Simulation summary

With RPBE, we obtain for AlBBe(111) (space group F-43m, No. 216) an adsorption energy of OH by RPBE of -1.48 eV.